[HSE12s] Mg3TaPd4 [P4/mmm], (110) surface, 6.2 Å film: calculated band gap = 0.00 eV
[r2SCAN] (010) RbCl₂F surface [Cm, #8], 6.9 Å thick layer: surface energy per unit area = 0.14 J m-2